Computed values

Crystal	Symmetry	Functional	Remark	Result
Cu2ZnCl4	I-42m	r²SCAN+rVV10	-	net magnetic moment μ 0.00 μB per atom
CoNiB2	Pmmn	r2SCAN	-	calculated density 7.44 g/cm^3; formation energy with respect to competing phases 19 meV per atom; crystal binding energy relative to isolated atoms 5.69 eV/atom; density of states at the Fermi energy 0.47 per eV per atom
Mg3PoSe2	Cc	HSE06	-	calculated band-gap energy 2.48 eV
YbGa2	P6_3/mmc	PBE	-	calculated band-gap energy 0.00 eV
Cs5Rb3Ca4Cl16	P4mm	r²SCAN+rVV10	-	net magnetic moment μ 0.00 μB per atom
RbMnTe2	I-4m2	r2SCAN	-	maximum local moment m_max 4.16 μB; magnetic polarization J 0.33 T; abs((N_↑ − N_↓)/(N_↑ + N_↓)) at E_F 100 %; energy of the lowest non-ferromagnetic order relative to the ferromagnetic state 31 meV per magnetic atom
NiAs-type rhodium monotelluride	-	PBE	-	calculated band-gap energy 0.00 eV
LiNdS2	C2/m	HSE06	4f levels left out	calculated E_g^dir 1.88 eV